A (100) slab of Pt$_{8}$Al (~8 Å slab cut parallel to {110} of the cubic parent structure, with Ni occupying the outermost Pt sites) was studied in DFT-HSE06, where its DOS within ~0.2 eV of E$_{F}$ equals 0.360 states/eV per atom, its spin polarisation near the Fermi level equals -3.25 % and its maximum atom-resolved spin moment equals 1.462 μ_B.
The (10-10) surface of Mg3PtPd2Ga3 in P-62m (6.0 Å film) was studied in DFT-PBEsol (remark: doubtful), where its DOS within ~0.2 eV of E$_{F}$ equals 0.317 states/eV per atom.
Within DFT-HSE06, the (100) surface of CaLa2Pd2 in P4/mbm (11.9 Å film) is found to have a DOS within ~0.2 eV of E$_{F}$ of 0.797 states/eV per atom.
The (001) face of TaRhP in Pnma, no. 62 (film 3.6 angstroms in thickness) was studied in DFT-HSE06, where its DOS within ~0.2 eV of E$_{F}$ equals 0.533 states/eV per atom.
Within DFT-PBEsol, the (0001) face of Nb$_{2}$W$_{4}$Mo$_{3}$ in P$\bar{3}$m1, no. 164 (film 8.2 angstroms in thickness) is found to have a DOS within ~0.2 eV of E$_{F}$ of 0.875 states/eV per atom.
Within vdW-DF-cx, a (001) slab of NbV$_{6}$Mo$_{2}$ (film thickness ~9 Å, plane indexed on the ordered lattice) is found to have a DOS within ~0.2 eV of E$_{F}$ of 1.372 states/eV per atom.
Co$_{2}$ZnAl$_{3}$ in P4/mmm, no. 123 was studied in DFT (LDA), where its DOS within ~0.2 eV of E$_{F}$ equals 0.498 states/eV per atom, its spin polarisation near the Fermi level equals 16.78 % and its maximum atom-resolved spin moment equals 0.254 μ_B.
Zr$_{3}$NbC$_{2}$N$_{2}$ in P$\bar{6}$m2, no. 187 was studied in r2SCAN+D3(BJ), where its DOS within ~0.2 eV of E$_{F}$ equals 0.353 states/eV per atom.
A (11$\bar{2}$0) slab of PtFeO$_{2}$ (slab thickness of about 8 Å, indexed in the ordered cell, Fe atoms nearest the surface replaced with Ni) was studied in BEEF-vdW, where its DOS within ~0.2 eV of E$_{F}$ equals 0.865 states/eV per atom, its spin polarisation near the Fermi level equals -35.45 % and its maximum atom-resolved spin moment equals 1.265 μ_B.
Within HSE06+D3(BJ), an ultrathin sheet of Ni$_{2}$SeS$_{3}$ in P$\bar{3}$m1, no. 164 (2L) is found to have a DOS within ~0.2 eV of E$_{F}$ of 0.287 states/eV per atom.
Within DFT-PBEsol, La$_{2}$Pd$_{2}$Ge in P4/mbm, no. 127 is found to have a DOS within ~0.2 eV of E$_{F}$ of 0.626 states/eV per atom.
Within HISS, the (100) face of LaTi$_{2}$Ga$_{4}$ in I4/mmm, no. 139 (film 10.3 angstroms in thickness) is found to have a DOS within ~0.2 eV of E$_{F}$ of 0.679 states/eV per atom.